DFT results

formula, symmetry, system, theory, remark, result, experiment
CaPb3, Pm-3m, -, DFT (r2SCAN), -, calculated energy gap 0.0 eV, "band gap = 0 eV (L1_2, a metal, no gap)"
Ge3C5, P-43m, -, DFT (r2SCAN), -, calculated minimum direct energy gap 1.908 eV, -
CePbCuO4, I4mm, -, LDA+U, -, density of states N(E) averaged over approximately EF ± 0.2 eV 0.117 states/eV per atom, -
Sr2ZnN2, I4/mmm, -, DFT (LDA), doubtful, direction-averaged optical dielectric constant 6.420; static refractive index n(0) averaged over directions 2.534, -
MnFe2Pt3, P4/mmm, -, PET-OMat-S (machine-learned potential), -, bulk modulus 188 GPa, -
In4As3N, P-43m, -, DFT (LDA), -, density of states N(E) averaged over approximately EF ± 0.2 eV 0.092 states/eV per atom, -
Sc4InAlN6, C2/m, -2% uniaxial strain along [001], DFT (r2SCAN), -, static k value 42, -
HgZn2Se3, Immm, -, DFT-PBEsol, -, longest Se–neighbour distance in the first coordination sphere 2.849 Å, -